ordered AlAs₀.₅Sb₀.₅ (space group R3m, No. 160), (0001) plane strained biaxially by -1.6% by r²SCAN (remark: doubtful: it includes the strain energy of another functional's geometry) => strain energy E_s -0.561 meV atom⁻¹
Co₃NiSiGe (space group Pm, No. 6), (010) plane strained biaxially by +4.5% by PET-OMat-S (machine-learned potential) => strain energy E_s 33.23 meV atom⁻¹, average in-plane stress (σ_xx + σ_yy)/2 (tensile > 0) 9.631 GPa
hexagonal GST-147 (space group P3̄m1, No. 164), (0001) plane strained biaxially by -1.6% by rVV10 => strain energy E_s 3.680 meV atom⁻¹, average in-plane stress (σ_xx + σ_yy)/2 (tensile > 0) -1.130 GPa
Cd4SSe2Te (space group P3m1), +1.5% biaxial strain in the (0001) plane, other dimensions held by Stillinger-Weber (force field) => strain energy E_s 4.695 meV atom⁻¹, average in-plane stress (σ_xx + σ_yy)/2 (tensile > 0) 1.731 GPa
Na₄AgAlSn₂ intermetallic (space group C2/m, No. 12), +2% axial strain in the [001] direction by PET-OMAD-S (machine-learned potential) => strain energy E_s 1.208 meV atom⁻¹, uniaxial stress (tension positive) 0.716 GPa
Cd₆Se₅Te (space group Cm, No. 8), (100) plane strained biaxially by +0.8% by bond-order (force field) => strain energy E_s 0.835 meV atom⁻¹, average in-plane stress (σ_xx + σ_yy)/2 (tensile > 0) 0.578 GPa
ordered W₀.₅Mo₀.₅ (space group Cmmm, No. 65), (100) plane strained biaxially by +0.8% by EAM (force field) => strain energy E_s 3.400 meV atom⁻¹, average in-plane stress (σ_xx + σ_yy)/2 (tensile > 0) 4.264 GPa
Co₆Pd intermetallic (space group C2/m, No. 12), (001) plane strained biaxially by +2.4% by PET-OMat-S (machine-learned potential) => strain energy E_s 10.39 meV atom⁻¹, average in-plane stress (σ_xx + σ_yy)/2 (tensile > 0) 5.770 GPa
WMoS₂Se₂ (space group P3m1, No. 156), (0001) plane strained biaxially by +1% by PET-OMat-S+D3(BJ) (machine-learned potential) => strain energy E_s 2.788 meV atom⁻¹, average in-plane stress (σ_xx + σ_yy)/2 (tensile > 0) 2.368 GPa
zinc-blende beryllium oxide, (111) plane strained biaxially by +0.8% by GGA-PBE => strain energy E_s 1.319 meV atom⁻¹, average in-plane stress (σ_xx + σ_yy)/2 (tensile > 0) 4.137 GPa
RuAl₂ intermetallic (space group I4/mmm, No. 139), (001) plane strained biaxially by +0.5% by MACE-MPA-0 (machine-learned potential) => strain energy E_s 0.679 meV atom⁻¹, average in-plane stress (σ_xx + σ_yy)/2 (tensile > 0) 1.560 GPa
Ga4TeSe3 (space group P3m1), -0.75% uniaxial strain along [1-100] by PET-OMAD-S+D3(BJ) (machine-learned potential) => strain energy E_s 0.311 meV atom⁻¹, uniaxial stress (tension positive) -0.574 GPa
Ti2CuAl (space group P4/mmm), +1.8% shear strain between [001] and [110] by EAM (force field) => strain energy E_s 0.742 meV atom⁻¹, shear stress σ_s 0.824 GPa
ordered Ga₀.₅Al₀.₅N (space group P4/mmm, No. 123), (001)-plane biaxial strain: +1.6%, cell clamped out of plane by WC => strain energy E_s 7.053 meV atom⁻¹
Cu₂ZnGeTe₄ (space group I4̄2m, No. 121), (001) plane strained biaxially by +0.8% by LDA => strain energy E_s 0.695 meV atom⁻¹, average in-plane stress (σ_xx + σ_yy)/2 (tensile > 0) 0.564 GPa
titanium vanadium silicide TiV₄Si₃ (space group I4/mcm, No. 140), (001) plane strained biaxially by +1.5% by GGA-PBE => strain energy E_s 7.144 meV atom⁻¹, average in-plane stress (σ_xx + σ_yy)/2 (tensile > 0) 5.765 GPa